Calculated properties

r²SCAN run on HfZr5N8 (R-3m, #166) finished: ρ_calc = 6.53 g/cm3, decomposition energy (negative if stable) = 38 meV atom⁻¹, cohesive energy = 7.00 eV per atom
r²SCAN run on Pt5SeS4 (P4_2/m, #84) finished: modulus of rigidity (G) = 33 GPa, modulus of elasticity = 92 GPa
r²SCAN run on Sr2AgSc2Ge2VO12 (I41/acd) finished: B_0 = 117 GPa
r2SCAN+U run on MnFeO3 (P2_1, #4) finished: largest atomic magnetic moment = 3.88 μB, magnetic polarization J = 0.33 T, energy of the lowest non-ferromagnetic order relative to the ferromagnetic state = -127 meV per magnetic atom
HSE06 run on ZrSnN2 (R-3m, #166) finished: formation energy = -0.54 eV per atom
isotropic Eliashberg theory in r2SCAN run on Nb5Si3 (pentaniobium trisilicide) (I4/mcm, #140), spin-orbit: if heavy finished: r2SCAN superconducting transition temperature from isotropic Eliashberg theory including any spin-orbit correction = 0.0 K
r2SCAN, of the electrons alone, at long wavelengths run on YNbO2(SeO3)2 (Cmce, #64) finished: linear birefringence = 0.250, refraction index = 2.030
PBEsol run on V4WB2P2 (Cmce, #64) finished: V/N = 11.4 Å³/atom
r2SCAN+rVV10 run on Ga4SnSb2Te (I-42m) finished: largest eigenvalue of κ_lat (r2SCAN, phonon BTE, T = 300 K) = 14.89 W/mK
r2SCAN+U run on LuCuO3 (Pbcm, #57) finished: calculated Kane energy parameter of the lowest vertical band-to-band transition = 0.01 eV, calculated blueshift of the optical absorption onset from the electronic band gap = 0.57 eV, double refraction for 589 nm light = 0.658, refractive index at 589 nm = 2.99
Meep, on r2SCAN+D4 with the gap of HSE06 run on Bi2GeS4 (R-3m, #166) finished: wire-grid polarizer extinction ratio at 365 nm = 48.5 dB, wire-grid polarizer transmittance at 365 nm = 58 %
Boltzmann equation in r2SCAN run on Ag2CdSnSe4 (Pc, #7) finished: coherence fraction κ_C/(κ_P + κ_C) at room temperature from r2SCAN BTE calculations = 21.76 %, highest-to-lowest directional ratio of lattice thermal conductivity κ_l at room temperature obtained by solving the BTE with r2SCAN force constants = 1.15, worst-direction phonon thermal conductivity k_ph at room temperature (Boltzmann transport, r2SCAN) = 0.52 W/mK, mean ratio of phonon line width to phonon frequency at room temperature (DFT-BTE, r2SCAN) = 6.59 %, direction-averaged lattice contribution to the thermal conductivity at room temperature from Boltzmann transport theory at the r2SCAN level = 0.55 W/mK